Computed values

Task: estimate the rev-vdW-DF2 result for trigonal Ti$_2$HfC$_2$N (P3m1, No. 156) (remark: doubtful: it includes the strain energy of another functional's geometry).
Answer: formation energy -1.38 eV per atom

Task: estimate the r2SCAN result for triclinic VNb$_3$O$_{10}$ (P1, No. 1).
Answer: formation energy -2.81 eV per atom

Q: What does PET-OMat-S (machine-learned potential) give for a two-dimensional structure of monoclinic TaHf$_2$S$_3$Te$_3$ (Cm, No. 8) (1-layer-thick film) (remark: doubtful: it includes the strain energy of another functional's geometry)?
A: The formation energy is -1.02 eV per atom.

Q: What does HSE06 give for SrCrO4 (Imma)?
A: The formation energy is -2.19 eV per atom.
Measurements on SrCrO4 (monoclinic, P21/c) find a formation enthalpy of -1435 kJ/mol.

Q: What does r²SCAN+SOC give for Ti3SnC (P4/mbm)?
A: The formation energy is -0.68 eV per atom.

Task: estimate the r2SCAN result for tetragonal GaNi$_2$Zr$_2$Sb (I$\bar{4}$2d, No. 122).
Answer: formation energy -0.80 eV per atom

Q: What does HSE06+D3(BJ) give for monoclinic ZrSeTe (P2$_1$/m, No. 11) (remark: doubtful: it includes the strain energy of another functional's geometry)?
A: The formation energy is -1.26 eV per atom.

Task: estimate the PBEsol result for orthorhombic Sc$_6$Y$_2$SbAs$_7$ (Imm2, No. 44).
Answer: formation energy -1.36 eV per atom